DFT results

BaCa3Mg4P4H4 [I4mm] | PBEsol | energy of mixing from BaMgPH and CaMgPH in the P4/nmm structure 11.16 meV/atom